First-principles data

Crystal	Case	Method	Result
Si(100)-(2×1), with one OH and one H on each dimer, and every OH on the same side of the row	recoil ejection of Si(OH) from the surface, one run with Si(OH) recoiling as a unit at an initial 8.674 eV along the outward normal, bound to the surface by 3 Si–Si bonds, its Si starting 2.04 Å below the uppermost atom, 1.18 nm² supercell at 0 K	r2SCAN molecular dynamics	net restoring force F acting on the recoiling Si(OH) at 101.46 fs 0.67 eV/Å; net restoring force F acting on the recoiling Si(OH) at 127.64 fs 0.48 eV/Å
β polymorph of Si3N4 with 6.0 OH and 6.0 NH per nm² on its (0001) facet	recoil ejection of Si(OH) from the surface, Si(OH) launched as a whole with 22.09 eV along the outward normal, its Si having 3 bonds to surface N and lying 1.31 Å below the outermost atom, 1.50 nm² surface cell, T = 0 K, single trajectory	r2SCAN molecular dynamics	net restoring force F acting on the recoiling Si(OH) at 5.58 fs 7.34 eV/Å; net restoring force F acting on the recoiling Si(OH) at 11.2 fs 9.08 eV/Å; net restoring force F acting on the recoiling Si(OH) at 17.85 fs 8.47 eV/Å; net restoring force F acting on the recoiling Si(OH) at 26.11 fs 5.44 eV/Å; net restoring force F acting on the recoiling Si(OH) at 35.83 fs 3.63 eV/Å; net restoring force F acting on the recoiling Si(OH) at 47.36 fs 1.53 eV/Å